At the HSE level, Ba2GeTe4 (P21/m) shows a volumetric mass density of 5.250 g/cc, a mean nearest-neighbor separation of 2.840 Å, a lattice parameter a of 7.752 Å, a b-axis length of 7.695 Å, a unit cell dimension c of 9.574 Å and a lattice parameter β (conventional cell) of 108.2 deg.

According to r²SCAN, MnOZr3 (Pm-3m, cubic) ([110] axis strained uniaxially by -1%) has a volumetric mass density of 6.523 g/cc, a mean nearest-neighbor separation of 2.399 Å, a shortest O nearest-neighbour distance of 2.217 Å, a largest O–ligand distance in the first coordination shell of 2.232 Å and a mean lateral strain ε_lat of 0.326 %.

According to r²SCAN, AsIn3P3Sb (Amm2, orthorhombic) has a volumetric mass density of 5.077 g/cc, a mean nearest-neighbor separation of 2.581 Å, a lattice parameter a of 4.150 Å, a b-axis length of 9.572 Å, a unit cell dimension c of 10.44 Å and an average Sb-site bond length (4 nearest neighbors) of 2.721 Å.

At the r²SCAN level, HfSe4Ti (Pmn2_1, orthorhombic) shows a volumetric mass density of 5.898 g/cc, a mean nearest-neighbor separation of 2.481 Å, a lattice parameter a of 5.191 Å, a b-axis length of 5.290 Å, a unit cell dimension c of 11.12 Å and a first-shell ⟨d⟩ at the Se site of 2.578 Å.

According to HSE, F4La2Se2Sr (I4/mmm, tetragonal) has a volumetric mass density of 5.776 g/cc, a mean nearest-neighbor separation of 2.657 Å, a lattice parameter a of 4.124 Å, a unit cell dimension c of 20.26 Å and an average Se-site bond length (9 nearest neighbors) of 3.173 Å.

According to r²SCAN, MoRe8 (I4/mmm, tetragonal) has a volumetric mass density of 19.62 g/cc, a mean nearest-neighbor separation of 2.683 Å, a lattice parameter a of 9.311 Å, a unit cell dimension c of 3.096 Å and an average Re-site bond length (14 nearest neighbors) of 2.864 Å.

According to GGA-PBEsol, Ga2GdSrZn2 (P-3m1, trigonal) has a volumetric mass density of 6.514 g/cc, a mean nearest-neighbor separation of 2.790 Å, a lattice parameter a of 4.467 Å, a unit cell dimension c of 7.598 Å and an average Gd-site bond length (12 nearest neighbors) of 3.005 Å.

At the r2SCAN+D3(BJ) level, Au4Br3ClSe4 (P1, triclinic) shows a volumetric mass density of 7.004 g/cc, a mean nearest-neighbor separation of 2.406 Å, a lattice parameter a of 6.063 Å, a b-axis length of 7.370 Å, a unit cell dimension c of 7.764 Å and an average distance between each Cl atom and its closest neighbour of 2.324 Å.

According to r²SCAN, CuLi2Ni5 (I4/mmm, tetragonal) has a volumetric mass density of 7.218 g/cc, a mean nearest-neighbor separation of 2.457 Å, a lattice parameter a of 4.913 Å, a unit cell dimension c of 7.070 Å, a mean Cu–neighbor distance (12 nearest neighbors) of 2.471 Å and a mean Ni–neighbor distance (12 nearest neighbors) of 2.471 Å.

At the r²SCAN level, Al3As2Sb (P31m, trigonal) shows a volumetric mass density of 3.911 g/cc, a mean nearest-neighbor separation of 2.492 Å, a lattice parameter a of 7.136 Å, a unit cell dimension c of 6.789 Å and an average Al-site bond length (4 nearest neighbors) of 2.533 Å.

According to r²SCAN, AgInLaMg4 (P4/mmm, tetragonal) has a volumetric mass density of 4.371 g/cc, a mean nearest-neighbor separation of 2.967 Å, a lattice parameter a of 4.754 Å, a unit cell dimension c of 7.713 Å, a mean In–neighbor distance (11 nearest neighbors) of 3.342 Å and a mean Mg–neighbor distance (11 nearest neighbors) of 3.224 Å.

According to HSE, indium niobate (Cmmm, orthorhombic) has a volumetric mass density of 6.127 g/cc, a mean nearest-neighbor separation of 1.995 Å, a lattice parameter a of 6.731 Å, a b-axis length of 6.980 Å, a unit cell dimension c of 3.135 Å and an average In-site bond length (6 nearest neighbors) of 2.154 Å.

At the r²SCAN level, CdMg2SeTe2 (I-4m2, tetragonal) shows a volumetric mass density of 4.340 g/cc, a mean nearest-neighbor separation of 2.707 Å, a lattice parameter a of 4.498 Å, a unit cell dimension c of 18.73 Å and an average Mg-site bond length (4 nearest neighbors) of 2.700 Å.

According to HSE, Ga2AlBSb4 (P-42m) has a volumetric mass density of 5.310 g/cc, a mean nearest-neighbor separation of 2.462 Å, a lattice parameter a of 5.934 Å, a unit cell dimension c of 5.899 Å and a first-shell ⟨d⟩ at the Sb site of 2.354 Å.

At the r²SCAN level, boron arsenide (P6_3/mmc, hexagonal) shows a volumetric mass density of 5.718 g/cc, a mean nearest-neighbor separation of 2.318 Å, a lattice parameter a of 3.252 Å, a unit cell dimension c of 5.436 Å and a minimum nearest-neighbour distance for B of 2.318 Å. As measured, BAs (zincblende, F-43m) has a density of 5.22 g/cm³ (300 K).

At the r²SCAN level, AlBaPtSn2 (Imm2, orthorhombic) shows a volumetric mass density of 7.813 g/cc, a mean nearest-neighbor separation of 2.779 Å, a lattice parameter a of 4.608 Å, a b-axis length of 4.838 Å, a unit cell dimension c of 11.38 Å and an average Al-site bond length (2 nearest neighbors) of 2.530 Å.

According to HSE, H2HfTe (R3m, rhombohedral) has a volumetric mass density of 9.319 g/cc, a mean nearest-neighbor separation of 2.244 Å, a lattice parameter a of 3.577 Å, a unit cell dimension c of 14.87 Å and an average Te-site bond length (14 nearest neighbors) of 3.058 Å.

At the r²SCAN level, BiInO7Y2 (Ama2, orthorhombic) shows a volumetric mass density of 6.875 g/cc, a mean nearest-neighbor separation of 2.127 Å, a lattice parameter a of 7.623 Å, a b-axis length of 10.53 Å, a unit cell dimension c of 7.383 Å and a mean Y–neighbor distance (7 nearest neighbors) of 2.382 Å.

According to r²SCAN, AlMn2Pd9 (P-3m1, trigonal) has a volumetric mass density of 10.29 g/cc, a mean nearest-neighbor separation of 2.733 Å, a lattice parameter a of 5.507 Å, a unit cell dimension c of 6.730 Å, a mean Mn–neighbor distance (12 nearest neighbors) of 2.757 Å and a mean Al–neighbor distance (12 nearest neighbors) of 2.741 Å.

According to HSE, TlMgInCl6 (P312) has a volumetric mass density of 3.413 g/cc, a mean nearest-neighbor separation of 2.603 Å, a lattice parameter a of 6.573 Å, a unit cell dimension c of 7.231 Å and an average Mg-site bond length (6 nearest neighbors) of 2.517 Å.

At the r²SCAN level, Ge2Hf2SSe (P4mm, tetragonal) shows a volumetric mass density of 9.367 g/cc, a mean nearest-neighbor separation of 2.696 Å, a mean Se–neighbor distance (5 nearest neighbors) of 2.775 Å and a mean S–neighbor distance (5 nearest neighbors) of 2.770 Å.

At the r²SCAN level, I7InPbSn (Cm, monoclinic) shows a volumetric mass density of 5.471 g/cc, a mean nearest-neighbor separation of 3.045 Å, a lattice parameter a of 14.80 Å, a b-axis length of 4.369 Å, a unit cell dimension c of 13.04 Å and a lattice parameter β (conventional cell) of 106.9 deg.

According to r²SCAN, CoGaNi2 (P4/mmm, tetragonal) has a volumetric mass density of 9.017 g/cc, a mean nearest-neighbor separation of 2.506 Å, a lattice parameter a of 3.609 Å, a unit cell dimension c of 3.478 Å and an average Co-site bond length (12 nearest neighbors) of 2.522 Å.

At the r2SCAN+D3(BJ) level, AsSc3Se3Te3 (R3m, rhombohedral) shows a volumetric mass density of 5.217 g/cc, a mean nearest-neighbor separation of 2.748 Å, a lattice parameter a of 3.958 Å, a unit cell dimension c of 58.39 Å and an average Sc-site bond length (6 nearest neighbors) of 2.797 Å.

According to r²SCAN, Rh2CoAl3 (P4/mmm) has a volumetric mass density of 7.579 g/cc, a mean nearest-neighbor separation of 2.522 Å, a lattice parameter a of 2.944 Å, a unit cell dimension c of 8.738 Å and an average Rh-site bond length (14 nearest neighbors) of 2.730 Å.

According to GGA-PBEsol, yttrium oxide sulfide (C2/c, monoclinic) has a volumetric mass density of 4.840 g/cc, a mean nearest-neighbor separation of 2.329 Å, a lattice parameter a of 9.220 Å, a b-axis length of 7.348 Å, a unit cell dimension c of 6.557 Å and a lattice parameter β (conventional cell) of 131.6 deg. In experiments on Y2O2S (P-3m1), the density is 4.9 g/cm³ (Tb-activated phosphor).

At the r²SCAN level, Al4NbRhTi2 (Pmmm, orthorhombic) shows a volumetric mass density of 5.355 g/cc, a mean nearest-neighbor separation of 2.727 Å, a lattice parameter a of 3.853 Å, a b-axis length of 4.023 Å, a unit cell dimension c of 7.991 Å and an average Rh-site bond length (12 nearest neighbors) of 2.754 Å.

At the r²SCAN level, CdMgAsO4F (C2/c) shows a volumetric mass density of 5.127 g/cc, a mean nearest-neighbor separation of 1.818 Å, a lattice parameter a of 6.607 Å, a b-axis length of 8.859 Å, a unit cell dimension c of 7.118 Å and a lattice parameter β (conventional cell) of 113.6 deg.

According to HSE, SrPbSb2O4Cl2 (Amm2) has a volumetric mass density of 5.873 g/cc, a mean nearest-neighbor separation of 2.382 Å, a lattice parameter a of 5.437 Å, a b-axis length of 5.638 Å, a unit cell dimension c of 12.42 Å and an average Pb-site bond length (4 nearest neighbors) of 2.492 Å.

At the r²SCAN level, NiW (P4/mmm, tetragonal) shows a volumetric mass density of 15.34 g/cc, a mean nearest-neighbor separation of 2.643 Å, a lattice parameter a of 2.657 Å, a unit cell dimension c of 3.718 Å and an average Ni-site bond length (12 nearest neighbors) of 2.648 Å.

According to GGA-PBEsol, CaCoCu2O4 (P4/mmm, tetragonal) has a volumetric mass density of 5.191 g/cc, a mean nearest-neighbor separation of 1.962 Å, a lattice parameter a of 5.405 Å, a unit cell dimension c of 3.177 Å and an average Ca-site bond length (8 nearest neighbors) of 2.515 Å.

According to r2SCAN+D3(BJ), CNbTaTe2 (C2/m, monoclinic) has a volumetric mass density of 9.001 g/cc, a mean nearest-neighbor separation of 2.475 Å, a lattice parameter a of 19.91 Å, a b-axis length of 3.410 Å, a unit cell dimension c of 5.911 Å and a lattice parameter β (conventional cell) of 95.66 deg.